## GaN (gallium nitride), W_i, charge +2, spin 1, about Cs symmetry, nucleus: Ga with 4 N at 1.92 to 1.97 Å, 3.29 Å from the atom with the most spin, mean of 2 alike
hybrid DFT (HSE06) results
remark: the isotropic part lacks core polarization
gallium-69 contact hyperfine constant: 16.0 MHz
⁶⁹Ga anisotropic hyperfine parameter b (A∥ = a + 2b): 1.02 MHz

## beta-Ga2O3 (C2/m), Te on O's site, charge +1, spin 1/2, on the O site with 3 Ga at a mean 1.91 Å, about Cs symmetry, nucleus: Ga with 5 O at 1.90 to 2.14 Å and 1 Te at 2.53 Å, 2.53 Å from the atom with the most spin, mean of 2 alike
DD-PBE0 on HSE06 geometries results
remark: this charge is never the stable one; the isotropic part lacks core polarization
gallium-69 contact hyperfine constant: 23.5 MHz
⁶⁹Ga anisotropic hyperfine parameter b (A∥ = a + 2b): 4.49 MHz